Experimentally, undoped Ag0.5In0.5ZnS2 (alloy) has an optical gap of 1.95 eV (solid solution of ZnS and AgInS2).
Q: What does DD-r2SCANH give for a Sb dopant on a Zn site in AgZn2InS4 in I-42m, No. 121 (1/10 substitution) (remark: doubtful)?
A: The computed widest gap near the Fermi level is 1.288 eV.

Q: What does HSE06 hybrid DFT give for PbCd3SeTe3 in Pmm2, No. 25?
A: The computed widest gap near the Fermi level is 1.701 eV and the computed gap between filled and empty levels is 1.701 eV.

Q: What does DFT-LDA give for a neutral Li vacancy in Rb2NaLiTe2 in P-4m2 (24-atom cell)?
A: The computed widest gap near the Fermi level is 1.881 eV and the computed gap between filled and empty levels is 0.000 eV.

Task: estimate the HSE06 hybrid DFT result for BaCuN in P-1, No. 2.
Answer: computed widest gap near the Fermi level 0.674 eV and computed gap between filled and empty levels 0.674 eV